gas-phase reaction InMe(NMe2)2 → InMe(NMe2) + NMe2; r2SCAN-D4//PBE0-D3(BJ) (remark: not checked against measurements); bond dissociation enthalpy at 298 K 210.6 kJ/mol
β-Si3N4(0001) functionalized with NH2 at 6.0/nm² and NH at 6.0/nm², band of the antisymmetric N-H stretch of weakly hydrogen-bonded NH2 bonded to Si (one mode per cell) at the reacting site after the step N-H* + SiMe3Cl → N-SiMe3* + HCl, cell covering 1.5 square nanometres; r2SCAN+rVV10 (remark: the product may have lower forms); mean length of the stretching bonds 1.010 Å; Cartesian force constant between the bond's two atoms (along the bond) 42.2 eV/Å²; hydrogen-bond length from H to N 2.20 Å
W (space group Im-3m), randomly placed P atoms on W sites, 3.0 per 100 lattice sites; DFT (PBEsol); density of states at the Fermi level 0.46 states/(eV atom)
antipolar orthorhombic (Pbca) ZrO2 doped with 3.12 cat.% Ca, charge-compensated by oxygen vacancies on 1.56% of the O sites, on a (001) polar-phase template at +1% epitaxial strain, in its own energetically favored orientation, one Zr31CaO63 quasirandom configuration; DFT-LDA (remark: not checked against measurements); shortest edge of the pseudocubic cell 4.958 Å; middle edge of the pseudocubic cell 5.070 Å; longest edge of the pseudocubic cell 5.266 Å
atomic chlorine adsorbed on the clean (110) facet of Cu, areal density of adsorbates: 0.93 nm⁻²; r2SCAN+rVV10 (remark: this method missed its lab check); adsorption energy (negative if bound) -3.88 eV; adsorption energy (against half a free Cl2 molecule) -2.57 eV
amorphous mixed oxide of indium, gallium and zinc in the atomic proportions 4:1:1, In atom (with a share of the trapped electrons; neighbours O at 2.18, 2.21, 2.27 and 2.55 Å; nearest metal In at 2.73 Å; 3.71 Å from the defect) at an O vacancy holding one H (charge -1; as H on metal; the missing O was bonded to 3 In and 1 Zn; nearest metals Zn at 1.6 Å, In at 2.1 Å, In at 2.2 Å, In at 3.6 Å and In at 3.7 Å); r2SCAN ΔSCF (remark: not checked against measurements; a learned potential made the glass; it may ionize in a larger cell; metals trap two of the electrons, and in HSE06 such forms are almost never as stable as charge +1; includes a lasting rearrangement of the glass; without the cell's charged background, about 0.2 eV higher per unit of positive charge); core-level In 3d binding-energy shift (relative to its element's mean in the defect-free film) -0.15 eV
β-Ga2O3 (101) twin boundary; DFT (PBEsol) (remark: not checked against measurements); work of separation 2.60 J/m²
an O vacancy with added H near the interface of amorphous Al2O3 on bixbyite In2O3(001), 4.7 Å into the bixbyite In2O3 from interface 1; HSE06 hybrid DFT (remark: one site in one model; the passivant doesn't stay bonded at the defect; its depth differs with its charge; not checked against measurements); binding energy (positive if bound) relative to a free H atom (Fermi level at the VBM of bixbyite In2O3) 4.60 eV; binding energy (positive if bound) relative to a free H atom (Fermi level at mid-gap of bixbyite In2O3) 3.30 eV
amorphous-phase HfF4, reaction Hf* + 4 F* + 3 SiCl4(g) → Hf vacancy + HfFCl3(g) + 3 SiFCl3(g) at a top Hf atom (originally bonded to 6 F), simulation cell with a 1.39 nm² cross-section parallel to the surface; ωB97M-V//r2SCAN+rVV10 (remark: r2SCAN+rVV10 missed its lab check on which materials etch; one site of one small amorphous model); overall reaction energy per atom removed 2.05 eV
IGZO (space group P2/m, monoclinic), Ga-site Co, Ga/Zn row ordering, q = +1, S = 3/2, near-Cs symmetry; HSE06 hybrid DFT (remark: the ground state is unsure); net spin on all the Co atoms 2.53 electrons; net spin on all the Ga atoms 0.01 electrons; net spin on all the In atoms 0.00 electrons; net spin on all the O atoms 0.43 electrons; net spin on all the Zn atoms 0.03 electrons
scission of chemisorbed SiH2N(CH3)2 into adsorbed SiHN(CH3)2 and adsorbed H on CsCl-type RuSi(110) with Ru/Si termination; optB88-vdW//rev-vdW-DF2 (remark: not checked against measurements); reaction energy (each species adsorbed separately) 0.16 eV
the aqueous oxidation of the Si-Si bond of Si(SiH3)(NH2)(OH)-SiH3 (a cluster model of silicon with nitrogen) by HO2⁻, 3 further explicit waters, etchant at 1 mol/L, multistep oxidation; B3LYP-D4/C-PCM (remark: this method missed its lab check); Gibbs energy rise at 25 °C (between the two points that set ωB97M-V's barrier) 42.6 kJ/mol
amorphous mixed oxide of indium, gallium and zinc in the atomic proportions 3:1:1, O atom (bonded to 4 In; 2.37 Å from the defect) at an O vacancy holding one H (charge +1; as H on metal; the missing O was bonded to 2 In and 1 Zn; nearest metals In at 1.8 Å, Zn at 1.9 Å, In at 2.1 Å, In at 3.3 Å and Zn at 3.4 Å); r2SCAN meta-GGA (remark: such values missed their lab check; a learned potential made the glass; includes a lasting rearrangement of the glass); quadrupole coupling C_Q of ¹⁷O 1.80 MHz; field-gradient asymmetry η 0.11
Pca21 La:HfO2 (6.25% La on the cation sublattice, 1.56% compensating V_O on the O sublattice, dopants filling adjacent (001) cation planes in sequence), Hf30La2O63 cell at its equilibrium lattice parameters; DFT-LDA (remark: not checked against measurements); lattice constant a 5.202 Å; lattice constant b 5.012 Å; lattice constant c 5.028 Å
gas-phase dissociative attachment (e + FeCl2(CO) → CO + FeCl2⁻); r2SCAN-D4//ωB97X-D3(BJ) (remark: not checked against measurements); thermochemical threshold energy at 0 K -1.32 eV
H_i near the interface of Al0.25Ga0.75As grown pseudomorphically on GaAs(001), 5.6 Å into the Al0.25Ga0.75As from interface 1, bonded to 1 As + 1 Ga at charge +1, bonded to 1 Al at charge -1; TASK (remark: one site in one model; the same calculation in HSE06 missed its lab check); effective correlation energy U (charge 0) -1.04 eV